Simulation summary

Compound & Case & Method & Remark & Reaction energy for chemisorption from the gas, with reaction at the surface (negative = exothermic) [eV] \\
\hline
CH3 adsorbed on Si(111)-(1×1)-H with monolayer H termination of the top Si atoms & coverage 0.87 per nm², reacted: CH4 (with H from the surface, unbound) & r²SCAN+rVV10 & not checked against measurements; other products may be lower & -1.28 \\
tBuOH adsorbed on bare monoclinic ZrO2(-111) & coverage 0.75 per nm², reacted: split into C4H9O (on Zr) and H (on O), 1 O-H bond opened & HSE06-D3//r²SCAN+rVV10 & other products may be lower & -1.77 \\
adsorbed ClF3 on fluorinated bixbyite-phase Y2O3(111) with a bridging F density of 3.1 nm⁻² & coverage 0.52 per nm², reacted: split into F2Cl (on Y) and F (on Y), 1 Cl-F bond opened & rev-vdW-DF2//r²SCAN+rVV10 & not checked against measurements; other products may be lower & -4.05 \\
Sn(NMe2)4 adsorbed on clean Cu(100) & coverage 0.99 per nm², reacted: split into SnC6H18N3 (on Cu) and C2H6N (on Cu), 1 Sn-N bond opened & r²SCAN+rVV10 & this method missed its lab check; other products may be lower & -3.59 \\
MoCl5 on the α-cristobalite SiO2(101) facet with 4.9 Si–CH3 moieties per nm² & coverage 0.61 per nm², reacted: split into MoCH3Cl4 (with CH3 from the surface, unbound) and Cl (on Si), 1 Mo-Cl bond opened & HSE06-D3//r²SCAN+rVV10 & not checked against measurements; other products may be lower & -0.62 \\
TaCl5 on the pristine bixbyite In2O3 (111) surface & coverage 0.56 per nm², reacted: split into TaCl4 (on In and O) and Cl (on In), 1 Ta-Cl bond opened & rev-vdW-DF2//r²SCAN+rVV10 & not checked against measurements; other products may be lower & -3.07 \\
EtOH adsorbed on bare amorphous Al2O3 & coverage 0.90 per nm², reacted: split into C2H5O (on Al) and H (on O), 1 O-H bond opened & RPBE-D3//r²SCAN+rVV10 & not checked against measurements; one small patch, and a learned potential made the glass; other products may be lower & -1.93 \\
O3 on the GaN(0001) surface with three Cl atoms per four top-layer Ga & coverage 0.95 per nm², reacted: 2 of its O on 1 Ga, Cl came loose from the slab, and in the surface 4 Ga-Cl bonds opened and 2 Ga-Cl bonds formed & HSE06-D3//r²SCAN+rVV10 & not checked against measurements; the slab has an unscreened polarization field; other products may be lower & -0.08 \\